According to DFT-r2SCAN, Na₆MgS₄ in P6₃mc, No. 186 has a volume of 22.1 Å³ per atom.